Computed values

Within r²SCAN, Al4AuCu (I422) (remark: without LO-TO splitting) is found to have an ω_max(Γ) of 308 cm⁻¹.